Formula & Space group & Functional & Remark & Bulk elastic modulus [GPa] \\
\hline
Ge2Si & I4/mmm & GFN1-xTB (tight binding) & doubtful: the cell is unstable against strain in DFT & 43 \\